At the ωB97M-V/SMD//B3LYP-D4 level, the first intermediate in the aqueous cleavage of the Ge-Ge bond of GeH2(OH)-GeH3 (a cluster model of germanium) by F⁻ with NH4⁺ (3 further explicit waters, etchant at 1 mol/L, its parts already together, associative path; at this point: adduct) shows a Wiberg bond index (WBI) for the Ge-Ge bond to the departing group of 0.97, an IAO-derived charge of the germanium center of 0.69 e, an IAO charge q(Ge) of the leaving atom of 0.24 e and a Wiberg bond index of the newly formed Ge–F bond of 0.17.